Simulation summary

With r2SCAN+rVV10, we obtain for Y2Pt3ZnGa4 (space group C222) a density of states within about 0.4 eV of the Fermi level of 0.472 states/eV per atom.